Calculated properties

Crystal	Symmetry	Case	Functional	Remark	Result
W$_3$TaS$_5$Se$_3$	Pm, #6	neutral S vacancy defect (Vac$_{S}$) (site 2 of 5), periodic cell with 24 atoms	HSE06+D3(BJ)	-	DOS near E$_F$ (about ±0.4 eV) 0.189 states/eV per atom
La$_4$Pt$_3$Zn intermetallic	Pmm2, #25	neutral La vacancy defect (Vac$_{La}$) (next to 3 Pt and 4 Zn), periodic cell with 32 atoms	PBEsol	-	DOS near E$_F$ (about ±0.4 eV) 0.790 states/eV per atom
Mg3Ru2Ga3	P-62m	-	HISS	-	DOS near E$_F$ (about ±0.4 eV) 0.348 states/eV per atom
Y$_4$CNSe$_2$	P2/m, #10	S dopant on a N site (S$_{N}$), sublattice concentration 1/4	vdW-DF3-opt2	-	DOS near E$_F$ (about ±0.4 eV) 0.280 states/eV per atom
Ge$_3$C$_2$	Imm2, #44	neutral C vacancy defect (Vac$_{C}$) (site 2 of 2), periodic cell with 30 atoms	LDA	-	DOS near E$_F$ (about ±0.4 eV) 0.144 states/eV per atom
LaIrGe (lanthanum iridium germanide)	P6$_3$/mmc, #194	neutral Ge vacancy defect (Vac$_{Ge}$), periodic cell with 24 atoms	r2SCAN	-	DOS near E$_F$ (about ±0.4 eV) 0.729 states/eV per atom
Sn2Cr3Se8	C2/m	-	r2SCAN	-	DOS near E$_F$ (about ±0.4 eV) 0.234 states/eV per atom; spin polarization near the Fermi level 20.90 %; max. atomic spin moment m$_s$ 3.294 μB
HfZr2Ti3N6	P2/m	-	HSE06	-	DOS near E$_F$ (about ±0.4 eV) 0.350 states/eV per atom
CoAuAgSn2	P3m1	neutral Co vacancy, 30-atom cell	r2SCAN	doubtful	DOS near E$_F$ (about ±0.4 eV) 0.447 states/eV per atom; spin polarization near the Fermi level -10.93 %; net spin magnetisation per cell 1.484 μB; max. atomic spin moment m$_s$ 1.044 μB
LaCuAuGe$_2$ (lanthanum copper gold germanide)	I$\bar{4}$m2, #119	neutral La interstitial (La$_{i}$), periodic cell with 25 atoms	HSE06	-	DOS near E$_F$ (about ±0.4 eV) 0.247 states/eV per atom
YHf2N3	C2/m	-	BEEF-vdW	-	DOS near E$_F$ (about ±0.4 eV) 0.252 states/eV per atom
Bi2Te3-type In2Te3	R-3m	Ru substituting for In, 1 in 14	r2SCAN+rVV10+SOC	-	DOS near E$_F$ (about ±0.4 eV) 0.294 states/eV per atom
Au$_{14}$ZnIn intermetallic	P4/mmm, #123	Pd dopant on an Au site (Pd$_{Au}$) (site 2 of 5), sublattice concentration 1/28	optB88-vdW	-	DOS near E$_F$ (about ±0.4 eV) 0.319 states/eV per atom
RhCu$_2$Al$_4$ intermetallic	Cmmm, #65	Ag dopant on a Cu site (Ag$_{Cu}$), sublattice concentration 1/8	PBEsol	-	DOS near E$_F$ (about ±0.4 eV) 0.234 states/eV per atom
Mg$_2$LaSi$_2$ (magnesium lanthanum silicide)	P4/mmm, #123	neutral Si-on-Mg antisite defect (Si$_{Mg}$), periodic cell with 40 atoms	HSE06	-	DOS near E$_F$ (about ±0.4 eV) 0.298 states/eV per atom
Lu4B3C4	P2/m	Si substituting for C (site 2 of 2), 1 in 16	PBEsol	-	DOS near E$_F$ (about ±0.4 eV) 0.220 states/eV per atom
Ta$_2$Co$_5$NiAl$_4$ intermetallic	I4/mmm, #139	-	PBEsol	-	DOS near E$_F$ (about ±0.4 eV) 0.605 states/eV per atom; VRH shear modulus G 107.7 GPa; E$_{VRH}$ 275.4 GPa; max. Γ phonon freq. (computed cell) 396.1 cm⁻¹; E$_{mix}$ (ref. TaCo$_3$Al$_2$ and TaNi$_3$Al$_2$, both P4/mmm) 0.302 meV atom⁻¹; Poisson's ratio (Hill) 0.278
Hf$_6$GaSb$_2$ (hafnium gallium antimonide)	P$\bar{6}$2m, #189	As dopant on a Sb site (As$_{Sb}$), sublattice concentration 1/6	PBEsol	-	DOS near E$_F$ (about ±0.4 eV) 0.389 states/eV per atom
CaNiCu$_4$ intermetallic	P$\bar{6}$m2, #187	neutral Ca interstitial (Ca$_{i}$), periodic cell with 36 atoms	r2SCAN	-	DOS near E$_F$ (about ±0.4 eV) 0.386 states/eV per atom
Sr7In3O2	P2/m	-	r2SCAN	-	DOS near E$_F$ (about ±0.4 eV) 0.417 states/eV per atom
Hf7TiC8	P4/mmm	neutral O interstitial, 32-atom cell	HSE06	doubtful: the average over energy may be far from the value at the Fermi level itself, and can even change the other way	DOS near E$_F$ (about ±0.4 eV) 0.081 states/eV per atom
Ni$_3$Au$_2$CuSn$_6$ intermetallic	P$\bar{3}$1m, #162	neutral Ni-on-Au antisite defect (Ni$_{Au}$), periodic cell with 36 atoms	PBEsol	-	DOS near E$_F$ (about ±0.4 eV) 0.435 states/eV per atom
ordered In$_{0.5}$Al$_{0.5}$Se$_{0.5}$S$_{0.5}$	Cm, #8	-	LDA	-	DOS near E$_F$ (about ±0.4 eV) 0.095 states/eV per atom
Co$_5$Pt$_2$Pd intermetallic	R3m, #160	-	LDA	-	DOS near E$_F$ (about ±0.4 eV) 1.126 states/eV per atom; spin polarization near the Fermi level -59.07 %; max. atomic spin moment m$_s$ 1.842 μB
PdPt$_3$Ni$_6$ intermetallic	Pm, #6	-	MS1	-	DOS near E$_F$ (about ±0.4 eV) 0.610 states/eV per atom; spin polarization near the Fermi level -31.62 %; max. atomic spin moment m$_s$ 1.100 μB
Mg2Pt3Al	Cmmm	Li substituting for Mg (site 3 of 3), 1 in 12	r2SCAN	-	DOS near E$_F$ (about ±0.4 eV) 0.205 states/eV per atom
SrAl intermetallic	Cmcm, #63	Sn dopant on an Al site (Sn$_{Al}$) (4-fold site), sublattice concentration 1/16	PBEsol	-	DOS near E$_F$ (about ±0.4 eV) 0.749 states/eV per atom
Pt3Al	Pm-3m	Ga substituting for Pt, 1 in 24	AM05	-	DOS near E$_F$ (about ±0.4 eV) 0.491 states/eV per atom
Sc$_6$Ru$_6$ZnGa$_{17}$ intermetallic	Fm$\bar{3}$m, #225	-	r2SCAN	-	DOS near E$_F$ (about ±0.4 eV) 0.346 states/eV per atom
Ti$_4$Nb$_3$N$_7$ (titanium niobium nitride)	C2/m, #12	neutral N vacancy defect (Vac$_{N}$) (site 1 of 4), periodic cell with 42 atoms	HSE06	-	DOS near E$_F$ (about ±0.4 eV) 0.320 states/eV per atom
Pd$_2$MnTe$_4$ (palladium manganese telluride)	I4$_1$/amd, #141	-	HSE06	-	DOS near E$_F$ (about ±0.4 eV) 0.487 states/eV per atom; spin polarization near the Fermi level -10.52 %; max. atomic spin moment m$_s$ 4.075 μB
MgSc$_5$ intermetallic	P$\bar{6}$m2, #187	Mn dopant on a Sc site (Mn$_{Sc}$) (site 1 of 3), sublattice concentration 1/20	BEEF-vdW	-	DOS near E$_F$ (about ±0.4 eV) 1.530 states/eV per atom; spin polarization near the Fermi level -0.02 %; net spin magnetisation per cell 1.963 μB; max. atomic spin moment m$_s$ 3.701 μB